Computed values

formula  space group  case  method  remark  result
Mg6AgIn  P4/mmm  -  DFT (LDA)  -  D(E) averaged from about 0.4 eV below to about 0.4 eV above EF 0.372 states/eV per atom
CuBa2HgO4  P4/mmm  silver replacing copper, 1 in 4  DFT-r2SCAN  -  D(E) averaged from about 0.4 eV below to about 0.4 eV above EF 0.091 states/eV per atom
WB  C2/c  neutral tungsten monovacancy, 32-atom cell  DFT (LDA)  -  D(E) averaged from about 0.4 eV below to about 0.4 eV above EF 0.315 states/eV per atom
Ti7CN6  R-3m  -  DFT-PBEsol  -  D(E) averaged from about 0.4 eV below to about 0.4 eV above EF 0.376 states/eV per atom
NbTa2N3  Pmm2  -  DFT-PBE  doubtful  D(E) averaged from about 0.4 eV below to about 0.4 eV above EF 0.116 states/eV per atom
Si6C5Ge  Cm  Sb substituting for Si (site 5 of 6), 8.33% Sb  DFT-PBEsol  -  D(E) averaged from about 0.4 eV below to about 0.4 eV above EF 0.176 states/eV per atom
Cd2EuAs2  P-3m1  yttrium replacing europium, 1 in 6  DFT-PBEsol  -  D(E) averaged from about 0.4 eV below to about 0.4 eV above EF 0.572 states/eV per atom; spin polarisation of the electronic states near the Fermi level 62.56 %; cell spin magnetic moment 35.45 μB; largest atomic spin magnetic moment 6.788 μB
GaB2AsSb2  P3m1  zinc replacing boron (next to 3 As and 1 Sb), 1 in 8  DFT-PBE  -  D(E) averaged from about 0.4 eV below to about 0.4 eV above EF 0.100 states/eV per atom
CrZrHfN3  P3m1  neutral nitrogen monovacancy (next to 3 Cr and 3 Hf), 36-atom cell  DFT-PBE  -  D(E) averaged from about 0.4 eV below to about 0.4 eV above EF 0.316 states/eV per atom; spin polarisation of the electronic states near the Fermi level -6.02 %; cell spin magnetic moment 1.089 μB; largest atomic spin magnetic moment 1.893 μB
GaInO2  -  2D sheet  DFT-PBE  -  D(E) averaged from about 0.4 eV below to about 0.4 eV above EF 0.122 states/eV per atom
Fe4N  Pm-3m  oxygen replacing nitrogen, 25% O  DFT-r2SCAN  -  D(E) averaged from about 0.4 eV below to about 0.4 eV above EF 0.685 states/eV per atom; spin polarisation of the electronic states near the Fermi level -79.26 %; cell spin magnetic moment 43.21 μB; largest atomic spin magnetic moment 3.038 μB
IrWO4  P21/c  -  DFT-PBEsol  -  D(E) averaged from about 0.4 eV below to about 0.4 eV above EF 0.410 states/eV per atom
PtHfSe4  P-3m1  neutral copper in an interstitial position, 24-atom cell  r2SCAN+rVV10  doubtful  D(E) averaged from about 0.4 eV below to about 0.4 eV above EF 0.182 states/eV per atom
WVN2  P-6m2  cobalt replacing vanadium (site 1 of 2), 16.7% Co  DFT (LDA)  -  D(E) averaged from about 0.4 eV below to about 0.4 eV above EF 0.440 states/eV per atom; spin polarisation of the electronic states near the Fermi level -5.54 %; cell spin magnetic moment 0.928 μB; largest atomic spin magnetic moment 0.848 μB
Al3Co  P4/mmm  gold replacing cobalt, 1 in 8  DFT-PBEsol  -  D(E) averaged from about 0.4 eV below to about 0.4 eV above EF 0.473 states/eV per atom
BiSr2Ba2Sb  Imm2  -  LAK  -  D(E) averaged from about 0.4 eV below to about 0.4 eV above EF 0.400 states/eV per atom
rock-salt NbC  Fm-3m  -  DFT-r2SCAN  doubtful  D(E) averaged from about 0.4 eV below to about 0.4 eV above EF 0.351 states/eV per atom
CrMo3N4  P-3m1  indium replacing chromium, 1 in 4  DFT-r2SCAN  -  D(E) averaged from about 0.4 eV below to about 0.4 eV above EF 0.436 states/eV per atom
HfTiNbN3  Imm2  neutral N vacancy (site 2 of 3), 30-atom cell  DFT-r2SCAN  -  D(E) averaged from about 0.4 eV below to about 0.4 eV above EF 0.397 states/eV per atom
TaHfC2  R-3m  chlorine replacing carbon, 1 in 14  DFT-PBE  -  D(E) averaged from about 0.4 eV below to about 0.4 eV above EF 0.253 states/eV per atom
C15 HfZn2  Fd-3m  Zr substituting for Hf, 1 in 8  DFT-PBEsol  -  D(E) averaged from about 0.4 eV below to about 0.4 eV above EF 0.912 states/eV per atom
MoW2Si6  Fmmm  zirconium replacing tungsten, 1 in 6  DFT (LDA)  -  D(E) averaged from about 0.4 eV below to about 0.4 eV above EF 0.213 states/eV per atom
LaY2  P-6m2  Ca substituting for Y (next to 12 Y), 6.25% Ca  DFT-PBE  -  D(E) averaged from about 0.4 eV below to about 0.4 eV above EF 1.739 states/eV per atom
MoSiC2  P3m1  aluminum replacing silicon (site 2 of 2), 1 in 8  DFT-PBE  -  D(E) averaged from about 0.4 eV below to about 0.4 eV above EF 0.424 states/eV per atom
TaC  P63mc  neutral tantalum monovacancy (site 1 of 3), 36-atom cell  DFT-PBE  -  D(E) averaged from about 0.4 eV below to about 0.4 eV above EF 0.374 states/eV per atom
IrCo3Mn4Si4  Pm  -  r2SCAN+rVV10  -  D(E) averaged from about 0.4 eV below to about 0.4 eV above EF 0.387 states/eV per atom; spin polarisation of the electronic states near the Fermi level -29.42 %; largest atomic spin magnetic moment 3.275 μB
Cu4CaLi  Cmmm  zirconium replacing calcium, under +0.5% of biaxial strain in the (100) plane ({11-20} on the underlying hexagonal axes), 16.7% Zr  DFT-PBE  -  D(E) averaged from about 0.4 eV below to about 0.4 eV above EF 0.458 states/eV per atom
MoW2NbSe8  Pmm2  antimony replacing selenium (next to 2 Nb and 1 W), 6.25% Sb  r2SCAN+D3(BJ)  doubtful: the average over energy may be far from the value at the Fermi level itself, and can even change the other way  D(E) averaged from about 0.4 eV below to about 0.4 eV above EF 0.258 states/eV per atom
Nb3TaAsP3  Pmm2  neutral niobium monovacancy (next to 4 As and 2 P), 32-atom cell  DFT-r2SCAN  -  D(E) averaged from about 0.4 eV below to about 0.4 eV above EF 0.388 states/eV per atom
LaRhSi3  I4mm  neutral Si interstitial, 25-atom cell  DFT-PBEsol  -  D(E) averaged from about 0.4 eV below to about 0.4 eV above EF 0.356 states/eV per atom
W2B  I4/mcm  molybdenum replacing tungsten, under -2% of biaxial strain in the (001) plane, 1 in 16  BLYP  -  D(E) averaged from about 0.4 eV below to about 0.4 eV above EF 0.561 states/eV per atom
WTaSSe3  P3m1  neutral sulfur self-interstitial, 24-atom cell  DFT-PBE  doubtful: the average over energy may be far from the value at the Fermi level itself, and can even change the other way  D(E) averaged from about 0.4 eV below to about 0.4 eV above EF 0.297 states/eV per atom